First-principles data

## TiN(111) covered by a complete O layer continuing the N sublattice, with H on one third of the O atoms, reaction O-H* + MoO2Cl2 → O-MoO2Cl* + HCl, 0.93 nm² surface unit cell
RPBE//r2SCAN+rVV10 results
remark: r2SCAN+rVV10 missed its lab check on barriers; the path was followed in a higher electronic state
transition-state energy (relative to the separated reactants): 0.91 eV